Computed values

Task: estimate the one-shot HSE06 on r2SCAN+rVV10 orbitals and geometries result for a slab model of the orthorhombic Pca21 Hf0.5Zr0.5O2 (011) surface (free-standing, 6 cation layers) (polarization along c, alternating Hf and Zr planes, 1×2 supercell, 1 O²⁻ moved from the negative to the positive surface per 75 Å² cell) (remark: not checked against measurements; the k-mesh can miss a band edge).
Answer: IE (positive polar face) 6.96 eV, ionisation energy I of the surface with negative bound charge 6.67 eV, EA of the positively polarized surface 1.87 eV, EA (negative polar face) 1.58 eV and computed Eg (counting any surface states) 5.09 eV

Task: estimate the r2SCAN+rVV10 result for a substrate-free ZrO2 film 6 cation layers thick, cut parallel to the (100) plane of the non-polar Pbcn crystal (orientation referred to a 5.0 Å × 5.6 Å × 5.2 Å cell, in-plane strain εxx = εyy = +3%, uncovered faces) (remark: not checked against measurements; the Pbcn crystal isn't quite a minimum; the k-mesh can miss a band edge).
Answer: ionization energy averaged over both surfaces 7.68 eV, EA (average of both surfaces) 3.12 eV and computed Eg (counting any surface states) 4.56 eV

Task: estimate the one-shot HSE06 on r2SCAN+rVV10 orbitals and geometries result for a slab model of the monoclinic HfO2 (-111) surface (P21/c, free-standing, 6 cation layers) (bare, doped with 2 N for O and 1 O vacancy per 44 Å² cell, dopants in the second cation layer) (remark: not checked against measurements; the k-mesh can miss a band edge).
Answer: ionization potential (IP) at the face nearest the dopants 7.68 eV, E_vac − E_VBM at the far surface 7.35 eV, electron affinity Eea of the film face nearer the dopant atoms 3.22 eV, EA (far face) 2.89 eV and computed Eg (counting any surface states) 4.46 eV

Q: What does r2SCAN+rVV10 give for an unsupported w-GaN(11-20) film (P6_3mc, 5 cation layers) (clean surface) (remark: not checked against measurements; the k-mesh can miss a band edge)?
A: The ionization energy averaged over both surfaces is 6.05 eV, the EA (average of both surfaces) is 4.02 eV and the computed Eg (counting any surface states) is 2.03 eV.